Calculated properties

- amorphous InGaZnO4 of low density (5.24 g/cm³), Ga atom (bonded to 4 O; 2.59 Å from the defect) at an O vacancy (charge +2; the missing O was bonded to 2 Ga and 1 Zn; nearest metals Ga at 2.2 Å, Zn at 2.3 Å, Ga at 2.6 Å, Zn at 3.0 Å and Ga at 3.3 Å): r²SCAN (remark: not checked against measurements; a learned potential made the glass; the structure isn't a minimum in HSE06; includes a lasting rearrangement of the glass; without the cell's charged background, about 0.2 eV higher per unit of positive charge; with the core hole its sign may differ) ΔEB(Ga 1s, initial state) with respect to the pristine-film Ga average 0.70 eV, Ga 1s binding energy shift without final-state effects, relative to the same atom in the absence of the defect 0.21 eV